{"formula": "AlZn₂Sc₃N", "sg": "Fd3̄m, #227", "xc": "DFT (PBEsol)", "net moment [μB per atom]": 0.00}